Computed values

Formula; Space group; Theory; Shear modulus [GPa]; Young's modulus [GPa]
B6CaNi12; R-3m, No. 166; r2SCAN; 104.5; 266
GeS4Zn2; I-4, No. 82; r2SCAN; 31; 77